DFT results

We ran HSE03+SOC on Ag3SeF2 (010) in Immm, orthorhombic (10.3 Å thick) and found that its computed band gap is 0.0 eV.

We ran r2SCAN meta-GGA on SnHgS2 (010) in P-1, triclinic (10.4 Å thick) and found that its ⟨dNN⟩ is 2.639 Å, its slab thickness between the outermost nuclei is 10.03 Å and its min. internuclear distance is 2.444 Å.

We ran HSE06 hybrid DFT on ordered Sn0.4Ge0.6Te (010) in Cm, monoclinic (4.3 Å thick) and found that its computed band gap is 0.8 eV.

When Sn substituting for In in Ag3In in C2/m (1 in 8) is calculated with HSE06 hybrid DFT, the DOS within ~0.4 eV of EF is 0.265 states/eV per atom.

We ran r2SCAN meta-GGA on neutral He at an interstitial site in CrPd9Au2 in P4/mmm, tetragonal (24-atom supercell, referenced to the pure elements) (remark: not the ground state; doubtful: it includes the strain energy of another functional's geometry) and found that its formation energy is 3.7 eV.

We ran DFT (PBEsol) on SrLa2Cu3Ag3 in P-62m and found that its DOS within ~0.4 eV of EF is 0.618 states/eV per atom and its excess enthalpy over a mechanical mixture of P6/mmm SrLa2Cu6 and P6/mmm SrLa2Ag6 is 20.93 meV/atom.

When neutral Ni on the P site (5-fold site) in Ca2Ni3P4 in P-4m2, tetragonal (36-atom supercell, referenced to the pure elements) is calculated with DFT-LDA (remark: doubtful: it includes the strain energy of another functional's geometry), the formation energy is 2.2 eV.

When a neutral As vacancy in Pd3As in P1, triclinic (32-atom supercell) is calculated with HSEsol, the DOS within ~0.4 eV of EF is 0.368 states/eV per atom.